Q: What does GGA-PBEsol give for the (010) surface of ZnSiO3 (Pnc2) (7.2 Å film)?
A: The γ_surf is 0.78 J m-2.

Task: estimate the r²SCAN result for the point defect W(Ge) in wurtzite-stannite Cu2GeS4Zn (1-in-4 replacement).
Answer: cell parameter a 7.448 angstrom, lattice parameter b 6.477 angstrom, unit-cell parameter c 6.184 angstrom, average of the 4 shortest interatomic distances from the doping site 2.303 angstrom and volume change per atom 0.617 %

Q: What does HSE give for GeI2Sr4Te (P2/m, No. 10)?
A: The computed largest gap near EF is 0.667 eV and the computed E_LUMO − E_HOMO is 0.667 eV.

Q: What does EV93 give for TiMo5Ge2 (P-4m2)?
A: The DOS within ~0.4 eV of EF is 0.469 states/eV per atom.

Task: estimate the HSE06+D3 result for an atomically thin sheet of CaPS3 (R-3, No. 148) (2L).
Answer: mean NN distance 2.185 angstrom, thickness excluding van der Waals radii 9.995 angstrom and average interlayer spacing 6.667 angstrom

Task: estimate the PET-OMat-S (machine-learned potential) result for BeCdSe2 (Pmc21, No. 26).
Answer: V/N 22.9 Å3/atom

Q: What does optB88-vdW give for the neutral point defect V(Nb) in Nb2PtS4Se2 (C2/m, No. 12) (27-site supercell)?
A: The DOS within ~0.4 eV of EF is 0.261 states/eV per atom.

Task: estimate the r²SCAN result for the neutral point defect V(P) (site 5 of 6) in B2GaP3 (P3m1, No. 156) (48-site supercell).
Answer: largest host-atom relaxation distance 0.834 angstrom

Task: estimate the optB88-vdW result for the (010) surface of Fe4ZnGa (C2/m) (4.0 Å film).
Answer: DOS within ~0.2 eV of EF 0.955 states/eV per atom, spin polarisation near the Fermi level -39.81 % and largest on-site spin moment 2.619 μ_B

Q: What does HSEsol give for the neutral point defect Al(Ti) in Al3Pd4Ti (R-3m, No. 166) (32-site supercell)?
A: The DOS within ~0.4 eV of EF is 0.347 states/eV per atom.

Task: estimate the LDA result for Hf6PdAs2 (P31m).
Answer: DOS within ~0.4 eV of EF 0.645 states/eV per atom

Task: estimate the HSE result for the point defect Pb(Ta) in D022 Pd3Ta (I4/mmm, No. 139) (1-in-9 replacement) (remark: doubtful: it includes the strain energy of another functional's geometry).
Answer: ΔE_sub 0.97 eV

Task: estimate the BEEF-vdW result for the neutral point defect V(In) in In4Sn5 (I4/mmm, No. 139) (27-atom simulation cell, In-rich chemical potentials) (remark: doubtful: it includes the strain energy of another functional's geometry).
Answer: defect formation energy 0.17 eV

Q: What does HSE give for the neutral point defect V(Al) (site 2 of 2) in Al2GaIn3P6 (Pm, No. 6) (24-site supercell) (remark: doubtful: the moment doesn't fit the electron count, so bands are partly filled on this k-mesh)?
A: The computed largest gap near EF is 1.184 eV, the computed E_LUMO − E_HOMO is 0.000 eV, the total spin moment per cell is 1.25 μ_B and the largest on-site spin moment is 0.334 μ_B.

Q: What does SOGGA give for a NiRhY4(001) slab (C2/c, No. 15) (film 7.6 angstroms in thickness) (remark: doubtful: it includes the strain energy of another functional's geometry)?
A: The γ_surf is 1.25 J m-2.

Task: estimate the r²SCAN result for a HfN3NbTi(11-20) slab (P3m1, No. 156) (film 9.3 angstroms in thickness).
Answer: mean NN distance 2.072 angstrom, slab thickness between the outermost nuclei 7.839 angstrom and min. internuclear distance 1.965 angstrom

Task: estimate the r²SCAN result for an AsBi2Se(10-10) slab (R-3m, No. 166) (film 10.6 angstroms in thickness).
Answer: E_vac − EF 4.18 eV

Task: estimate the r²SCAN result for Ca substituting for Sr in SrMg2Pd (Cmcm) (1 in 8).
Answer: ΔE_sub -0.03 eV

Task: estimate the HSE result for the neutral point defect Ag(Au) in Ag7Au3Sn (P3m1, No. 156) (relative to the pure elements, supercell of 33 atoms) (remark: doubtful: it includes the strain energy of another functional's geometry).
Answer: defect formation energy 0.07 eV

Task: estimate the GGA-PBEsol result for ZnHgGeTe4 (C2).
Answer: mean nearest-neighbour (NN) distance of zinc for a coordination number of 4 2.673 angstrom

Task: estimate the HISS result for BaIrNiCu (R3m).
Answer: DOS within ~0.2 eV of EF 0.248 states/eV per atom and mean Fermi speed 6.371 10⁵ m/s

Q: What does HSE give for the point defect Zr(Hf) in Hf4InSn (P4/mcc, No. 124) (1-in-16 replacement)?
A: The DOS within ~0.4 eV of EF is 0.513 states/eV per atom.

Q: What does r2SCANh give for As2ClCu2F9 (P1, No. 1) (close dopant pair) (remark: not the ground state)?
A: The computed E_LUMO − E_HOMO is 2.975 eV, the total spin moment per cell is 4 μ_B and the largest on-site spin moment is 0.823 μ_B.

Q: What does HSE give for the neutral point defect V(Ba) (site 1 of 2) in Ba3Hf2O9Zr (P-3m1, No. 164) (45-site supercell)?
A: The computed largest gap near EF is 4.812 eV, the computed E_LUMO − E_HOMO is 0.000 eV, the total spin moment per cell is 1.999 μ_B and the largest on-site spin moment is 0.110 μ_B.